{"formula": "cubic Al", "sg": "Fm-3m, no. 225", "case": "vacancy-assisted diffusion of substitutional Ru on Al sites, path: the lowest for long-range travel", "xc": "PBEsol", "remark": "a rival form or path lies close; it may have changed its form; this method missed its lab check", "migration energy at -2% biaxial strain in the (111) plane for the most favorable orientation [eV]": 1.929, "migration energy at +2% biaxial strain in the (111) plane for the most favorable orientation [eV]": 1.561}